First-principles data

| crystal | system | theory | remark | stable charge q between the valence and conduction band edges of a-InGaZn4O7 [e] |
|---|---|---|---|---|
| H_i near the a-HfO2/a-InGaZn4O7 interface | within amorphous InGaZn4O7, 3.9 Å off interface 2, attached to 1 O in charge state q = +1, to 2 Zn in charge state q = -1 | HISS | one site in one model; shallow levels aren't counted | 1 |
| In_Al near the a-Al2O3/a-InGaZn4O7 interface | at a depth of 0.9 Å in amorphous Al2O3 from interface 1, 4-fold coordinated by O | TASK | one site in one model; shallow levels aren't counted | 0.00 |